Simulation summary

When the band of the Si-O stretch of OH bonded to Si (mixed with the bend of OH bonded to Si; motion of the slab's own bonds; the lower in wavenumber of 2 such; 3 modes per cell) at the reacting site after the step O-MoOCl3* + H → O-MoOCl2* + HCl (earlier: MoOCl4 binds at O-H and loses Cl as HCl) on α-cristobalite SiO2(101) surface with 4.9 single silanol groups per nm² (simulation cell of 1.6 nm²) is calculated with r2SCAN+rVV10 (remark: not checked against measurements; the product may have lower forms), the out-of-plane IR intensity per cell is 27 km/mol.
When the band of the torsion of OH bonded to Hf (mixed with the Hf-O stretch of OH bonded to Hf; motion of the slab's own bonds; 3 modes per cell) at the reacting site before the step O-H* + HfI4 → O-HfI3* + HI on (-111) facet of monoclinic HfO2 hydroxylated to 2.3 terminal and 2.3 bridging OH sites per nm² (simulation cell of 1.3 nm²) is calculated with GGA-PBEsol (remark: not checked against measurements; less sure, as it couples to atoms that were held), the out-of-plane IR intensity per cell is 7.8 km/mol.
When the band of the rock of CH3 bonded to N (the highest in wavenumber of 3 such; 2 modes per cell) at the reacting site after the step Si-H* + HfCp(NMe2)3 → Si-Hf(C5H5)(NMe2)2* + HNMe2 on Si(100)-(2×1), with one H on each dimer atom (1.2 nm² cell) is calculated with rev-vdW-DF2 (remark: not checked against measurements; the product may have lower forms), the out-of-plane IR intensity per cell is 4.4 km/mol.
When the band of the antisymmetric N-C stretch of CH3 bonded to N (3 modes per cell) at the reacting site after the step N-H* + Hf(NMe2)4 → N-Hf(NMe2)3* + HNMe2 on β-Si3N4(10-10) with 4.5 NH2/nm² and 4.5 NH/nm² (simulation cell of 1.3 nm²) is calculated with GGA-PBEsol (remark: not checked against measurements; the product may have lower forms), the out-of-plane IR intensity per cell is 21 km/mol.
We ran HSE06-D3(BJ) on the band of the O-H stretch of weakly hydrogen-bonded OH bonded to Al (4 modes per cell) at the reacting site before the step O-H* + HfCl4 → O-HfCl3* + HCl on saturated AlN(10-10) with one Al–OH bond per topmost Al and one N–H bond per topmost N (simulation cell of 0.9 nm²) (remark: not checked against measurements; this method's intensities are noisy here, and weak ones by twofold or more) and found that its out-of-plane IR intensity per cell is 66 km/mol.
When the band of the in-plane vibration of H bonded to three Ru (the lower in wavenumber of 2 such; one mode per cell) at the reacting site after the step EtSH → SEt* + H* (EtSH dissociates at a bond to H) on bare Ru(0001) (1.0 nm² cell) is calculated with rev-vdW-DF2 (remark: not checked against measurements; the product may have lower forms), the out-of-plane IR intensity per cell is 0.0 km/mol.
When the band of the in-plane vibration of H bonded to three Ir (the 3rd highest in wavenumber of 3 such; one mode per cell) at the reacting site after the step SiH3* → SiH2* + H* (earlier: SiH4 dissociates at its bond to H) on bare Ir(111) surface (simulation cell of 1.0 nm²) is calculated with rev-vdW-DF2 (remark: not checked against measurements; one H had left the Si atom beforehand, which the equation doesn't show; the product may have lower forms), the out-of-plane IR intensity per cell is 0.0 km/mol.
When the band of the O-H stretch of OH bonded to Ga (one mode per cell) at the reacting site after the step O-SiH3* + H2O → O-SiH2(OH)* + H2 (earlier: SiH3(NiPr2) binds at O-H and loses NiPr2 as HNiPr2) on a-InGaZnO4 with 6.9 surface OH sites per nm² (simulation cell of 1.2 nm²) is calculated with GGA-PBEsol (remark: not checked against measurements; one small patch, and a learned potential made the glass; the product may have lower forms; rough, from few k-points), the infrared intensity per cell, sum of the two in-plane polarizations is 76 km/mol.